Calculated properties

Crystal & Symmetry & Case & Functional & Remark & Result & expt. \\
\hline
Zr/Ir(111) (single adatom) & - & - & transition-state theory on r2SCAN+rVV10 & this method missed its lab check on barriers & hopping rate per path in the easiest direction at 25 °C 390000 s⁻¹; hopping rate per path in the easiest direction at 100 °C 9.1e+06 s⁻¹; hopping rate per path in the easiest direction at 250 °C 3.3e+08 s⁻¹; hopping rate per path in the easiest direction at 400 °C 2.5e+09 s⁻¹ & - \\
reaction 2 Ni(dmap)2(g) + 13 AlH(CH3)2(g) → Ni2Al3(s) + 4 Al(dmap)(CH3)2(g) + 6 Al(CH3)3(g) + 13/2 H2(g) & - & dmap: 1-dimethylamino-2-propoxide & optB88-vdW//rev-vdW-DF2 & this method missed its lab check, putting depositions too far uphill & reaction energy without zero-point or thermal corrections -16.72 eV; Δ$_r$G at 200 °C, p$_i$ = 1 bar for every gas -15.66 eV; Δ$_r$G at 300 °C, p$_i$ = 1 bar for every gas -15.52 eV; Δ$_r$G at 400 °C, p$_i$ = 1 bar for every gas -15.39 eV & - \\
CH$_3$OH* → CH$_2$OH* + H* on Rh(111) with 1.3 hfac ligands per nm² preadsorbed & - & 1.57 nm² cell, hfac: hexafluoroacetylacetonate & rev-vdW-DF2 & - & C-H separation at the saddle point for the dissociating bond 1.52 Å; ν‡ (magnitude of the imaginary frequency, fixed slab) 906 cm-1; Bader charge on the adsorbate in the transition state (net) 0.12 e; change in forward activation energy on including zero-point energy -0.17 eV & - \\
monoclinic HfO$_2$ & - & Si dopant on a Hf site neighboring a Nb dopant on a Hf site, μ$_{tot}$(q = 0) = 1 μB, μ$_{tot}$(q = -1) = 2 μB, q = 0 in a metastable atomic configuration & DFT-r2SCAN & - & ΔQ in the one-dimensional configuration coordinate diagram (0/-1) 1.45 amu^½ Å; largest atom displacement on changing charge state, 0/-1 0.10 Å & - \\
zinc-blende InSb & No. 216 & Pd interstitial, under the most favourable growth conditions for the dopant, Δμ_Pd = -0.9 eV relative to the elemental phase & r2SCAN+rVV10 with HSE06 band edges & an unsure finite-size correction; a lower state may be missing; not checked against measurements & formation energy at the VBM for charge state 0 1.35 eV; defect formation energy E^f for a mid-gap Fermi level 1.35 eV & - \\
clean hexagonal La$_2$O$_3$(0001) & - & F atom (bonded to 3 La of the surface; F-surface La 2.51 to 2.62 Å; one of 2 alike) of reacted hexafluorobutadiene (split into 3 × F (on La) and C4F3 (on La and O)), adsorbed at a surface density of 0.83 × 10¹⁴ per cm² & r2SCAN on r2SCAN+rVV10 geometries & other products may be lower & atoms-in-molecules (AIM) charge on F in the ground state -0.82 e; initial-state F 1s CLS range over like atoms (max − min) 0.11 eV & - \\
β-ZrF$_4$($\bar{1}$11) surface & - & reaction Zr* + 4 F* + 3 SiH4(g) → Zr vacancy + ZrH3F(g) + 3 SiH3F(g) at a top Zr atom (originally bonded to 6 F), 1.80 nm² slab cell & rev-vdW-DF2//r2SCAN+rVV10 & r2SCAN+rVV10 missed its lab check on which materials etch & overall reaction energy, normalized per atom removed 5.72 eV & - \\
amorphous HfO$_2$/monolayer MoS$_2$ stack & - & Hf atom (bonded to 5 O at 1.93 to 2.36 Å and 1 S at 2.94 Å; 2.1 Å from the defect's centre; 1.4 Å into the amorphous HfO2 from the interface) at an O dangling bond (backed by two Hf) (charge 0; spin moment 1 μB; 1.2 Å into the amorphous HfO2 from the interface) in a stack & HSE06 ΔSCF on HSE06+D3(BJ) geometries & atoms' shifts narrowly missed their lab check; one small model of the interface; the mean of any spin-split line; the frozen core made Hf's shifts 21% too large in test molecules & defect-induced shift in the Hf 4f binding energy of the same atom -0.05 eV & - \\
CH$_3$CH$_2$OH adsorbed on Ru(0001) precovered with 2.9 tmm per nm² & - & 1.02 nm² cell, tmm: trimethylenemethane & r2SCAN+rVV10//rev-vdW-DF2 & the same calculation in rev-vdW-DF2 missed its lab check on clean surfaces; it binds differently on the clean surface & ΔΔE_ads vs. clean surface (positive = weaker binding) 0.65 eV & - \\
amorphous indium zinc oxide with an atomic In:Zn ratio of 5:1 & - & 13 non-hydroxyl O atoms (those within 4 Å of the defect) at interstitial H (charge -1; as a hydroxyl; nearest metals Zn at 2.4 Å, Zn at 2.4 Å, Zn at 2.5 Å, In at 2.5 Å and In at 3.1 Å) & DFT-r2SCAN & not checked against measurements; a learned potential made the glass; metals trap two of the electrons, and in HSE06 such forms are almost never as stable as charge +1; includes a lasting rearrangement of the glass; without the cell's charged background, about 0.2 eV higher per unit of positive charge & mean initial-state O 1s core-level shift (CLS) in binding energy vs. the same atoms without the defect -0.16 eV & - \\
the aqueous cleavage of the Si-Ge bond of SiH2(GeH3)-GeH3 (a cluster model of SiGe) by F⁻ & - & 1 further explicit water, etchant at 1 mol/L, associative path & PBE0-D3(BJ)/SMD//B3LYP-D4 & this method missed its lab check; no saddle was found, so a constrained structure stands in for it; with so few waters the separated reactants lie too high, so the etchant seems too reactive & Gibbs free energy change ΔG on going from the separated reactants to the second TS (Si–Ge scission) at 25 °C 35.7 kJ/mol; Gibbs energy of the third activated complex (Si-O bond forming) minus the summed Gibbs energies of the individual reactants at 25 °C 44.1 kJ/mol & - \\
Cl/Si(111), coverage 15.6 Cl nm⁻², adsorbed on the clean 2×2 adatom/rest-atom reconstruction & - & removal of one surface atom as SiCl4(g), 1.53 nm² slab cell & r2SCAN+rVV10 & not checked against measurements; a rebuilt layer, which a real surface needn't reach; an upper bound & removal energy at the easiest site found, with any ligands taken from the surface 1.27 eV & - \\
amorphous indium gallium oxide with an atomic In:Ga ratio of 1:5 & - & Ga atom (bonded to 5 O; 2.47 Å from the defect) at interstitial H (charge +1; as a hydroxyl; nearest metals Ga at 2.3 Å, Ga at 2.5 Å, Ga at 2.5 Å, Ga at 2.7 Å and Ga at 3.2 Å) & LAK on r2SCAN geometries & such values missed their lab check; a learned potential made the glass; the sign means little, as η is near 1 & C_Q(⁷¹Ga) 15.8 MHz & - \\
rutile GeO$_2$ & No. 136 & Co dopant on a Ge site, charge -2, spin 3/2, about D2h symmetry, nucleus: Co with 6 O at 2.01 Å, part of the defect and with the most spin & DD-PBE0 on HSE06 geometries & - & atomic spin population (Voronoi partitioning) 2.717 electrons & - \\
amorphous indium gallium oxide with an atomic In:Ga ratio of 3:1 & - & In atom (bonded to 6 O and 1 H; to 6 O without the defect; 1.93 Å from the defect) at interstitial H (charge -1; as H on metal; nearest metals In at 1.8 Å, In at 1.9 Å, In at 2.9 Å, In at 3.2 Å and In at 3.3 Å) & HSE06 on r2SCAN geometries & such values missed their lab check, which had only other elements; a learned potential made the glass; usually not the lowest form at this charge & ¹¹⁵In C_Q 64 MHz & - \\
hydrogen-passivated germanium (110) surface outside the reaction site & - & reaction SnH3* + H* → SnH2* + H2(g) (elimination from an adsorbed fragment; the group's H leaves with the other site's H) at two bonded surface atoms (Ge-SnH3 and Ge-H), in-plane supercell area 1.36 nm² & r2SCAN+rVV10 & - & ZPVE correction to the activation barrier -0.06 eV; zero-point vibrational energy (ZPVE) correction to the reaction energy for forming the separated products -0.12 eV & - \\
complex formation equilibrium [Rh(H$_2$O)$_6$]³⁺ + C$_2$O$_4$²⁻ ⇄ [Rh(C$_2$O$_4$)(H$_2$O)$_4$]⁺ + 2 H$_2$O in aqueous medium & - & ligand, in any protonation state: oxalate & PBE0-D3(BJ)/SMD//B3LYP-D4 with no outer waters & the same calculation in ωB97M-V/SMD missed its lab check; the method's mean absolute error on like measurements is 10.0 log units & log10 of the stability constant at 25 °C 28.8 & - \\
Ge–Si bond oxidation by aqueous H$_2$O$_2$/HCl in the GeH(SiH$_3$)$_2$-SiH$_3$ cluster model of SiGe & - & concerted oxidation pathway, 3 extra explicit waters, 1 mol L⁻¹ pre-associated etchant & ωB97M-V/SMD//B3LYP-D4 & this method missed its lab check; ωB97M-V's barriers for Ge and SiGe are far above those from measured etch rates & electronic part (gas phase) of the Gibbs activation barrier at 25 °C 120.3 kJ/mol; continuum solvation component of the Gibbs free energy barrier at 25 °C -33.1 kJ/mol; vibrational zero-point term in the activation Gibbs energy at T = 25 °C -1.5 kJ/mol; thermal enthalpy term in the activation free energy at 25 °C -0.6 kJ/mol; entropic component of the activation free energy (−TΔS, 25 °C) 54.1 kJ/mol & - \\
zinc-blende GaP & F-43m & Mn on Ga's site, net spin 4 μB at charge 0 and 5 μB at charge -1 & HISS & this method missed its lab check & acceptor level (0/-) above E$_v$ 0.27 eV; acceptor level (0/-) below E$_c$ 2.28 eV & GaP (F-43m): defect level above the valence band = 0.38775 eV (for Mn, acceptor, infrared absorption), defect level above the valence band = 400 meV, or 0.4 eV (for Mn, acceptor, Mn3+ (d4)) \\
amorphous indium zinc oxide with an atomic In:Zn ratio of 1:1 & - & metal with a share of the trapped electrons at interstitial H (charge -1; with two electrons trapped on metals) & HSE06 ΔSCF on r2SCAN geometries & not checked against measurements; a learned potential made the glass; without the cell's charged background, about 0.2 eV higher per unit of positive charge; most sites may ionize in a larger cell; most sites include a lasting rearrangement of the glass; most sites are probably less stable than at charge +1 & average Zn 2p binding energy shift for 13 sites occupied by Zn, with respect to the Zn average in the defect-free film -0.12 eV; lower end of the range of Zn 2p binding-energy shifts ΔE$_b$ at 13 Zn sites (zero at the Zn mean of the film without defects) -0.47 eV; Zn 2p chemical shift with respect to the average Zn 2p binding energy in the defect-free film, highest of 13 sites where that atom is zinc 0.39 eV & - \\
the Σ5 (001) twist grain boundary in rock-salt HfN & - & - & PBEsol + Landauer transport & the same calculation in r2SCAN missed its lab check on pure metals' clean boundaries & resistance-area product 1.29 fΩ m²; mean electron reflectivity 57.9 %; conductance per area from the Landauer formula 0.4490 ×10¹⁵ S/m² & - \\
gaseous PdCp(NH2) & - & name: amido(cyclopentadienyl)palladium & G0W0@ωB97X-D3(BJ)//ωB97X-D3(BJ) & not checked against measurements & binding energy of occupied level 19, counted from the highest, with levels of like energy grouped 27.0 eV & - \\
ferroelectric o-phase (Pca21) Hf$_{0.5}$Zr$_{0.5}$O$_2$ (001) layer between two grounded O-terminated IrO$_2$ (100) contacts & - & 10 cation planes thick, ordered alloy, rutile IrO2 strained to fit the film, abrupt single-domain model, polarization counted from cubic fluorite & TASK on r2SCAN+rVV10 geometries & the same calculation in HSE06 missed its lab check; the film became distorted at an interface & Φ$_n$ (P pointing away from the interface) 4.27 eV; φ$_{Bn}$ at the interface where P points from the film into the electrode 2.06 eV; Φ$_p$ (P pointing away from the interface) 1.05 eV; p-type SBH (polarization into the interface) 3.25 eV & - \\
θ-Al$_2$O$_3$ & No. 12 & O vacancy neighboring a Ga dopant on an Al site, charge -1, spin 1/2, on the Al site with 4 O at a mean 1.77 Å and the O site with 3 Al at a mean 1.79 Å, about C1 symmetry, nucleus: O with 3 Al at 1.75 to 1.86 Å, 3.37 Å from the atom with the most spin & r2SCAN on HSE06 geometries & in a test radical the isotropic part was over 25% off the all-electron value & isotropic hyperfine interaction with the oxygen-17 nucleus -37.3 MHz; anisotropic ¹⁷O hyperfine coupling constant b (A∥ = a + 2b) -2.56 MHz & - \\